r2SCAN+D3(BJ) run on C2N2O6Se2 (space group C2/c, no. 15), on the lattice of C2N2O6S2 (remark: doubtful) finished: reciprocal of the direction-averaged inverse hole effective mass = 3.198 m₀